r2SCAN predicts that an N dangling bond (backed by three Ga) with added H near the interface of SiO2 on the polar faces of Al0.25Ga0.75N (interface 2 (SiO2 on N-polar Al0.25Ga0.75N(000-1)), 1.1 Å into the Al0.25Ga0.75N) (remark: one site in one model; this method missed its lab check) has a N-H bond length (charge state 0) of 1.019 Å, a harmonic N-H stretch wavenumber (charge state 0) of 3425 cm-1, an anharmonic N-H stretch wavenumber (charge state 0) of 3259 cm-1, a harmonic N-D stretch wavenumber (charge state 0) of 2503 cm-1 and an anharmonic N-D stretch wavenumber (charge state 0) of 2414 cm-1.
r2SCAN predicts that a V_O–NH complex near the a-SiO2/a-InGaZnO4 interface (model 2) (in the amorphous SiO2, 5.7 Å away from interface 1) (remark: one site in one model; this method missed its lab check) has a N-H bond length (charge state 0) of 1.017 Å, a harmonic N-H stretch wavenumber (charge state 0) of 3492 cm-1, an anharmonic N-H stretch wavenumber (charge state 0) of 3352 cm-1, a harmonic N-D stretch wavenumber (charge state 0) of 2552 cm-1 and an anharmonic N-D stretch wavenumber (charge state 0) of 2476 cm-1.